Calculated properties

- ordered Mg0.25Zn0.75O [R3m]: PBE directionally averaged hole effective mass (harmonic mean) 0.578 m₀